{"formula": "CoH6K2Li", "sg": "Fm-3m, No. 225", "xc": "HSE06", "computed smallest direct band-gap energy Eg,dir [eV]": 4.11, "density ρ [g/cm^3]": 2.23}
{"formula": "CSnZr2 MAX phase", "xc": "r²SCAN", "density ρ [g/cm^3]": 7.19, "decomposition energy ΔEd (compound minus competing phases) [meV/atom]": -17, "energy of cohesion [eV per atom]": 6.44, "N(EF) [per eV per atom]": 0.39, "experimental value": "density 7.2 g/cm³ (theoretical density from lattice parameters)"}